DFT results

[harmonic transition-state theory on rev-vdW-DF2] reaction Al(CH3)F* → AlF* + CH3* on Al-terminated γ-TiAl(110) (remark: this method missed its lab check on barriers; only an estimate, as no saddle converged): log10 of the forward rate constant in s⁻¹ (200 °C) = 6.8, log10 of the forward rate constant in s⁻¹ (300 °C) = 7.8, log10 of the forward rate constant in s⁻¹ (400 °C) = 8.5, log10 of the backward rate constant in s⁻¹ (300 °C, per site at unit coverages) = 12.0
[harmonic transition-state theory on r2SCAN+rVV10//rev-vdW-DF2] the reaction CH3CH2OH* + Br* → CH3CH2O* + HBr* on Mo(110) (remark: the same calculation in rev-vdW-DF2 missed its lab check on barriers): log10 of the forward rate constant in s⁻¹ (200 °C, per site at unit coverages) = -0.9, log10 of the forward rate constant in s⁻¹ (300 °C, per site at unit coverages) = 1.4, log10 of the forward rate constant in s⁻¹ (400 °C, per site at unit coverages) = 3.1, log10 of the backward rate constant in s⁻¹ (300 °C, per site at unit coverages) = 9.3